Calculated properties

According to hybrid DFT (HSE06), an unsaturated bond on a Si atom bonded to three C atoms, close to the interface of SiO2 on 4H-SiC(1-100) (0.2 Å into the 4H-SiC from interface 1, total charge 0, reaction: Si• + H2 → Si-H + H) (remark: one path at one site in one model; the end was held apart, and is no minimum; this method missed its lab check) has an EFS − EIS of 0.96 eV.
At the RPBE on rescaled r²SCAN geometries level, a free-standing 1.18 nm thick (111) film of Al3Sc [Pm-3m] (5 atomic layers, with 3.5 H atoms/nm² adsorbed in an ordered layer on the top face) shows an electronic density of states D(EF) per atom of the conducting material of 0.379 states/(eV atom).
According to ωB97M-V//r²SCAN+rVV10, the reaction Mn(acac)2* → Mn vacancy + Mn(acac)2(g) at a top Mn atom (originally bonded to 5 Cl) on MnCl2 surface with (10-14) orientation (A = 1.58 nm² per surface cell) (remark: not checked against measurements) has an E_des of the etch product of 2.70 eV.
According to r²SCAN on r²SCAN+rVV10 geometries, a Cl atom (bonded to Ta; one of 5 alike) of intact adsorbed TaCl5 on OH/H-terminated Si(100)-(2×1) (one of each per dimer, all OH on the same side of the dimer row) (coverage = 0.85/nm2) has a ground-state Bader charge of Cl of -0.57 e, a Q_Bader of Cl (final state, incl. core-hole charge) of 0.05 e, an increase in the adsorbate's Bader electron population with the core hole (an overestimate of the charge transfer) of 0.12 and an initial-state ΔBE(Cl 2p3/2) range across like atoms (max − min) of 0.45 eV.
According to LAK + Boltzmann transport, I4/mmm Pt2Si(112) under a thin melt-quenched SiO2 layer (layer areal density 40 atoms/nm², average of 2 samples, 137 Å² in-plane cell) (remark: the same calculation in r2SCAN missed its lab check on pure metals; a learned potential made the layer) has a surface diffuseness 1 − p (0 = fully specular) of 0.891, a current-direction-averaged slope of film resistivity versus inverse thickness per surface, thick-film limit of 26.71 μΩ cm nm, a surface-scattering contribution to the resistivity–thickness product per surface, thick-film limit, current along [11-1] of 23.85 μΩ cm nm and a surface-scattering contribution to the resistivity–thickness product per surface, thick-film limit, current along [1-10] of 29.52 μΩ cm nm.
At the ωB97M-V//ωB97X-D3(BJ) level, the gas-phase dissociative ionization e⁻ + GeH3(NEtMe) → GeH2(NEtMe) + H⁺ + 2 e⁻ (remark: not checked against measurements) shows a thermochemical reaction threshold ΔE(0 K) of 16.78 eV.
At the r²SCAN+rVV10 level, the reaction SiH3(NiPr2) → SiH3* + NiPr2* (dissociative adsorption) on Ru(0001)-(2×2)-O surface (0.25 ML, hcp sites) (lateral cell area of 1.01 nm²) (remark: this method missed its lab check on barriers; a barrierless path may exist) shows an activation energy from the adsorbed state of 0.45 eV and a transition state energy with respect to the isolated reactants of -1.13 eV.
At the HISS level, an O vacancy in amorphous In-Ga-Zn oxide (In:Ga:Zn = 1:2:1) (171-atom sample no. 1, Fermi level at the conduction band minimum, against ½O2) (remark: a learned potential made the glass; not checked against measurements) shows an E_f at the most stable site (q = +2) of 3.29 eV and an E_f at the most stable site (q = 0) of 3.00 eV.
According to DFT (r2SCAN), an O atom (bonded to 2 In and 1 Ga; 2.86 Å from the defect) at interstitial H (charge -1; as H on metal; nearest metals In at 2.0 Å, In at 2.1 Å, In at 2.3 Å, Zn at 2.8 Å and Ga at 3.4 Å) in a-In–Ga–Zn–O with cation ratio In:Ga:Zn = 5:1:3 (remark: not checked against measurements; a learned potential made the glass; usually not the lowest form at this charge; without the cell's charged background, about 0.2 eV higher per unit of positive charge; with the core hole its sign may differ) has an initial-state O 1s core-level shift (CLS) from the mean O binding energy in the defect-free film of -0.10 eV and a defect-induced initial-state shift in the O 1s binding energy of the same atom of 0.02 eV.
According to r²SCAN ΔSCF, the Sn_Hf defect in hafnon (HfO4Si) (charge -2, atom: Si with 4 O at 1.60 to 1.64 Å, 3.0 Å from the defect) (remark: such values missed their lab check; the frozen core may make Si's shifts 10 to 20% too large) has a ΔEB(Si 2p) relative to the perfect crystal of -0.88 eV, an initial-state Si 2p binding-energy shift with respect to the pristine crystal of -0.85 eV and a final-state term of the Si 2p CLS (referenced to the defect-free bulk) of -0.03 eV.
According to harmonic transition-state theory on RPBE//rev-vdW-DF2, the reaction Ni(CH2CHCH2)(Cp)* → Ni(Cp)* + CH2CHCH2* on Al/Ni-terminated NiAl(110) precovered with 2.1 CH2CHCH2 per nm² (lateral cell area: 0.94 nm²) (remark: DFT didn't follow the whole path; may be too fast, as any rise to the separated fragments isn't counted) has a log10 γ (reaction probability per gas-phase collision with the surface, no blocking by the layer, 300 °C) of -20.7.
According to HSE06-D3(BJ)//r²SCAN+rVV10 with a ωB97M-V cluster correction, the reaction Si2H6(g) → SiH3* + SiH3* (dissociative adsorption) at the two atoms of one dimer (bare Ge and bare Ge) on otherwise H-passivated Ge(001)-2×1 surface (lateral cell area of 2.56 nm²) (remark: not checked against measurements) has an E_ads of the unreacted molecule (negative = bound) of -0.53 eV and a reaction energy ΔE, separated reactants → product of -2.27 eV.